Simulation summary

A Nb–Zr defect pair (Nb_Hf–Zr_Hf) in m-HfO2 (charge 0, spin 1/2, about C1 symmetry, nucleus: O with 1 Nb at 2.00 Å and 2 Hf at 2.07 to 2.13 Å, 2.0 Å from the atom with the most spin) was studied in DD-PBE0 on HSE06 geometries (remark: the sign means little, as η is near 1), where its CQ(¹⁷O) equals 1.48 MHz.
Within optB88-vdW//rev-vdW-DF2, the reaction SiH4* + Cl* → SiH3* + HCl* on Si-terminated tetragonal MoSi2(112) precovered with 4.8 Cl per nm² (1.24 nm² cell) (remark: not checked against measurements; the surface itself rearranges; the layer rearranges into a higher form than its reference, and a lower one may exist) is found to have a reaction energy with each species adsorbed separately of 0.64 eV.